## HfGe4O10 (space group C2/m)
r2SCAN results
hydrogenic donor ionization energy E_D: 36.4 meV
effective Bohr radius of a hydrogenic donor: 14.0 Å
ε_static (point-charge screening): 14.1

## BiRaCsTeO₆ (space group #131)
r2SCAN results
hydrogenic donor ionization energy E_D: 3.46 meV
effective Bohr radius of a hydrogenic donor: 56.0 Å
ε_static (point-charge screening): 37.6